Computed values

Task: estimate the HSE06 on r²SCAN geometries result for a Zn atom (bonded to 3 O at 1.86 to 1.90 Å) in low-density amorphous InGaZnO4 (4.75 g/cm³) (melt-quench model no. 2, without defects) (remark: such values missed their lab check; a learned potential made the glass).
Answer: ⁶⁷Zn quadrupole coupling C_Q (eQV_zz/h) 53.4 MHz